Calculated properties

H3PO4-mediated Ge–O bond scission in the GeO2 model cluster Ge(OH)3-OGe(OH)3 in water, A-type (associative) path, +1 explicit H2O, 1 M etchant by ωB97M-V/C-PCM//B3LYP-D4 (remark: this method missed its lab check) => free energy of the pre-reaction complex with respect to the isolated reactants at 25 °C -7.0 kJ/mol, free energy of TS1 (Ge–O formation with H transfer) relative to the isolated reactants at 25 °C 11.8 kJ/mol, ΔG of the first intermediate (adduct) vs. separated reactants at 25 °C 10.0 kJ/mol, ΔG(IM2) relative to isolated reactants (adduct, T = 25 °C) 10.3 kJ/mol, Gibbs free energy of TS3 (2 H transfers) relative to the separated reactants at 25 °C 27.3 kJ/mol, G_rel of the 3rd intermediate (adduct, T = 25 °C, zero at isolated reactants) 19.5 kJ/mol
the aqueous cleavage of the Si-C bond of SiF3-C≡CH (a cluster model of a low-k film, as made or after a plasma) by OH⁻, 3 further explicit waters, etchant at 1 mol/L, associative path by ωB97M-V/C-PCM//B3LYP-D4 (remark: this method missed its lab check) => free energy of the pre-reaction complex with respect to the isolated reactants at 25 °C 37.5 kJ/mol, ΔG of the first intermediate (adduct) vs. separated reactants at 25 °C -91.8 kJ/mol, Gibbs energy of the second transition state relative to the separated reactants (Si-C breaks, 25 °C) -8.6 kJ/mol, relative Gibbs energy ΔG of INT2 (bond cleaved, incoming group bound to the central atom, 25 °C, separated reactants as zero) -21.0 kJ/mol, relative Gibbs energy of the post-reaction complex (25 °C, separated reactants as zero) -148.4 kJ/mol
aqueous cleavage of the Si-Ge bond of Si(OH)2-Ge on an edge of a ten-atom cage cut from silicon and capped with H, as on a (100) face, with Si elsewhere (a cluster model of SiGe) by F⁻, with 3 extra explicit water molecules and 1 M etchant, via an associative route by ωB97M-V/C-PCM//B3LYP-D4 (remark: this method missed its lab check) => free energy of the pre-reaction complex with respect to the isolated reactants at 25 °C 9.0 kJ/mol, Gibbs free energy of the first transition state (Si-F bond formation) relative to the separated reactants at 25 °C 28.1 kJ/mol, ΔG of the first intermediate (adduct) vs. separated reactants at 25 °C 1.1 kJ/mol, ΔG of TS2 vs. separated reactants (Si–Ge cleavage, 25 °C) 1.4 kJ/mol, relative Gibbs energy ΔG of INT2 (bond cleaved, incoming group bound to the central atom, 25 °C, separated reactants as zero) -19.0 kJ/mol, free energy of the H-transfer transition state TS3 relative to the isolated reactants at 25 °C 5.5 kJ/mol
SiH(OSiH3)2-SiH3 cluster model of Si native oxide with its Si-Si bond oxidized by H2O2 and HCl in aqueous solution, 3 additional explicit water molecules, 1 M preassociated etchant, single-step oxidation by PBE0-D3(BJ)/SMD//B3LYP-D4 (remark: this method missed its lab check) => free energy of the pre-reaction complex with respect to the isolated reactants at 25 °C 37.4 kJ/mol, activation Gibbs energy ΔG‡ with respect to separated reactants, 2 Si–O bonds forming as Si–Si and O–O bonds break, with 3 H transfers, 25 °C 108.0 kJ/mol, relative Gibbs energy of the post-reaction complex (25 °C, separated reactants as zero) -501.1 kJ/mol
the aqueous cleavage of the Si-O bond of SiF3-OSi(OSiH3)3 (a cluster model of SiO2) by water (helped by H3PO4), 3 further explicit waters, etchant at 1 mol/L, associative path by ωB97M-V/C-PCM//B3LYP-D4 (remark: this method missed its lab check) => free energy of the pre-reaction complex with respect to the isolated reactants at 25 °C 20.6 kJ/mol, ΔG of the first intermediate (adduct) vs. separated reactants at 25 °C 11.7 kJ/mol, relative free energy of the second transition structure (H transfer) at 25 °C, with the sum of the isolated reactants set to zero 31.5 kJ/mol, ΔG(IM2) relative to isolated reactants (adduct, T = 25 °C) 14.8 kJ/mol, ΔG_TS4 relative to the sum of the isolated reactants (Si-O scission, T = 25 °C) 39.7 kJ/mol, relative Gibbs energy of the post-reaction complex (25 °C, separated reactants as zero) 37.8 kJ/mol
aqueous wet-etch step in which two HF together break the Ti-O bond of the TiO2 model Ti(OH)3-OTi(OH)3, pathway with the new ligand coordinating to the metal first, 3 additional explicit waters, preformed etchant complex at 1 mol/L by r2SCAN-D4/SMD//B3LYP-D4 (remark: this method missed its lab check; includes the metal's uptake of water; the metal may hold too few waters; forms with a further bridge, which can be much lower, were left out) => free energy of the pre-reaction complex with respect to the isolated reactants at 25 °C -20.7 kJ/mol, Gibbs free energy of the first transition state (Ti-F bond formation) relative to the separated reactants at 25 °C -9.5 kJ/mol, Gibbs free energy at 25 °C of intermediate Int1 (after the metal binds a new ligand other than water, before bond cleavage) referenced to the infinitely separated reactants -45.9 kJ/mol, ΔG(separated reactants → transition state 2) for forming the Ti–F bond at 25 °C -31.2 kJ/mol, relative Gibbs energy ΔG of INT2 (bond uncleaved, incoming non-water group bound to the metal, 25 °C, separated reactants as zero) -86.7 kJ/mol, relative Gibbs energy of TS3 (Ti-O scission, 25 °C, separated reactants = 0) -32.6 kJ/mol
aqueous Si-Ge scission with HF2⁻ as the etching species (Si(OH)3-Ge(SiH3)3 cluster for SiGe), with 3 extra explicit water molecules and 1 M etchant, via an associative route by r2SCAN-D4/SMD//B3LYP-D4 (remark: this method missed its lab check) => free energy of the pre-reaction complex with respect to the isolated reactants at 25 °C 1.1 kJ/mol, free energy of TS1 (Si–F formation with H transfer) relative to the isolated reactants at 25 °C 38.5 kJ/mol, ΔG of the first intermediate (adduct) vs. separated reactants at 25 °C 18.7 kJ/mol, relative Gibbs energy ΔG of INT2 (bond cleaved, incoming group bound to the central atom, 25 °C, separated reactants as zero) -28.2 kJ/mol, free energy of the H-transfer transition state TS3 relative to the isolated reactants at 25 °C -11.8 kJ/mol, relative Gibbs energy of the post-reaction complex (25 °C, separated reactants as zero) -91.1 kJ/mol
aqueous-phase hydrolysis of the Si-N linkage by water in the SiF3-NHSi(CH3)3 cluster representing SiCN, pure water, 3 explicit water molecules added, via the associative pathway by ωB97M-V/C-PCM//B3LYP-D4 (remark: this method missed its lab check) => free energy of the pre-reaction complex with respect to the isolated reactants at 25 °C 28.8 kJ/mol, Gibbs free energy of the first transition state (Si-O bond formation) relative to the separated reactants at 25 °C 35.1 kJ/mol, ΔG of the first intermediate (adduct) vs. separated reactants at 25 °C 21.1 kJ/mol, ΔG(IM2) relative to isolated reactants (adduct, T = 25 °C) 37.2 kJ/mol, G_rel of the 3rd intermediate (adduct, T = 25 °C, zero at isolated reactants) -15.4 kJ/mol, relative Gibbs energy of the post-reaction complex (25 °C, separated reactants as zero) -56.5 kJ/mol
H3O⁺-assisted cleavage of the Hf–N bond in Hf(OH)3-NHHf(OH)3 (a model cluster for the oxidized hafnium nitride surface) by HF in water, pathway with the new ligand coordinating to the metal first, 3 additional explicit waters, preformed etchant complex at 1 mol/L by PBE0-D3(BJ)/SMD//B3LYP-D4 (remark: this method missed its lab check; includes the metal's uptake of water; the metal may hold too few waters; forms with a further bridge, which can be much lower, were left out) => free energy of the pre-reaction complex with respect to the isolated reactants at 25 °C -196.5 kJ/mol, Gibbs free energy of the first transition state (Hf-F bond formation) relative to the separated reactants at 25 °C -159.2 kJ/mol, Gibbs free energy of TS2 (Hf–N bond cleavage with H transfer) relative to the separated reactants at 25 °C -169.0 kJ/mol
Si-N bond scission by aqueous HF in SiF3-N(SiH3)2 (a model cluster for Si3N4), A-type (associative) path, +1 explicit H2O, 1 M etchant by PBE0-D3(BJ)/SMD//B3LYP-D4 (remark: this method missed its lab check) => free energy of the pre-reaction complex with respect to the isolated reactants at 25 °C 29.8 kJ/mol, free energy of TS1 (Si–F formation with H transfer) relative to the isolated reactants at 25 °C 40.9 kJ/mol, ΔG of the first intermediate (adduct) vs. separated reactants at 25 °C 35.9 kJ/mol, relative free energy of the second transition structure (H transfer) at 25 °C, with the sum of the isolated reactants set to zero 66.8 kJ/mol, ΔG(IM2) relative to isolated reactants (adduct, T = 25 °C) 1.4 kJ/mol, Gibbs energy of the third activated complex (Si-O bond forming) minus the summed Gibbs energies of the individual reactants at 25 °C 18.3 kJ/mol
acid hydrolysis of the Y–O bond in the Y2O3 cluster model Y(OH)2(H2O)-OY(OH)2(H2O) by aqueous H3O⁺, 3 additional explicit water molecules, 1 M etchant, hydrolysis by ωB97M-V/C-PCM//B3LYP-D4 (remark: this method missed its lab check; includes the metal's uptake of water; the metal may hold too few waters; forms with a further bridge, which can be much lower, were left out) => free energy of the pre-reaction complex with respect to the isolated reactants at 25 °C -189.1 kJ/mol, G(TS) − ΣG(isolated reactants) for Y–O bond cleavage at 25 °C -123.4 kJ/mol, relative Gibbs energy of the post-reaction complex (25 °C, separated reactants as zero) -136.4 kJ/mol
the aqueous cleavage of the Si-Ge bond of SiH2(GeH3)-GeH3 (a cluster model of SiGe) by HF with acetic acid, 3 further explicit waters, etchant at 1 mol/L, its parts already together, associative path by r2SCAN-D4/SMD//B3LYP-D4 (remark: this method missed its lab check) => free energy of the pre-reaction complex with respect to the isolated reactants at 25 °C 36.3 kJ/mol
HF-mediated Si–O bond scission in the SiO2 model cluster Si(OH)F2-OSiH3 in water, A-type (associative) path, +1 explicit H2O, 1 M etchant by LC-ωPBE-D3(BJ)/SMD//B3LYP-D4 (remark: this method missed its lab check) => free energy of the pre-reaction complex with respect to the isolated reactants at 25 °C 23.1 kJ/mol, free energy of TS1 (Si–F formation with H transfer) relative to the isolated reactants at 25 °C 43.6 kJ/mol, ΔG of the first intermediate (adduct) vs. separated reactants at 25 °C 42.0 kJ/mol, relative free energy of the second transition structure (H transfer) at 25 °C, with the sum of the isolated reactants set to zero 47.3 kJ/mol, ΔG(IM2) relative to isolated reactants (adduct, T = 25 °C) 15.1 kJ/mol, Gibbs free energy of TS3 (2 H transfers) relative to the separated reactants at 25 °C 53.1 kJ/mol
Si–Ge bond oxidation in SiH2(GeH3)-GeH3 (SiGe model cluster) by aqueous HO2⁻, multistep oxidation in 1 M etchant with 2 extra explicit solvent waters by PBE0-D3(BJ)/SMD//B3LYP-D4 (remark: this method missed its lab check) => free energy of the pre-reaction complex with respect to the isolated reactants at 25 °C 30.7 kJ/mol, Gibbs free energy of the first transition state (Si-O bond formation) relative to the separated reactants at 25 °C 37.1 kJ/mol, ΔG(INT) vs. separated reactants (adduct, 25 °C) 22.6 kJ/mol, ΔG(TS2) vs. separated reactants (Ge–O forming, Si–Ge and O–O breaking, H transfer, 25 °C) 46.8 kJ/mol, relative Gibbs energy of the post-reaction complex (25 °C, separated reactants as zero) -388.5 kJ/mol
aqueous oxidation of the Ge-Ge bond of Ge(OGeH3)(GeH3)2-GeH3 (a cluster model of germanium under its native oxide) by H2O2, +3 explicit H2O, 1 M etchant, 1-step oxidation by ωB97M-V/C-PCM//B3LYP-D4 (remark: this method missed its lab check) => free energy of the pre-reaction complex with respect to the isolated reactants at 25 °C 33.2 kJ/mol, TS free energy vs. isolated reactants (2 new Ge-O bonds, Ge-Ge and O-O cleaved) at 25 °C 152.4 kJ/mol, relative Gibbs energy of the post-reaction complex (25 °C, separated reactants as zero) -334.9 kJ/mol
aqueous Si-O bond scission in Si(CH3)(OH)2-OSi(OH)3 (low-k OSG cluster model) by 2 HF, 3 more waters included explicitly, 1 mol dm⁻³ etchant with its components already associated, proceeds associatively by ωB97M-V/C-PCM//B3LYP-D4 (remark: this method missed its lab check) => free energy of the pre-reaction complex with respect to the isolated reactants at 25 °C 24.1 kJ/mol, Gibbs free energy of the first transition state (Si-F bond formation) relative to the separated reactants at 25 °C 72.1 kJ/mol, ΔG(INT) vs. separated reactants (adduct, 25 °C) 66.7 kJ/mol, relative Gibbs energy of the post-reaction complex (25 °C, separated reactants as zero) 10.3 kJ/mol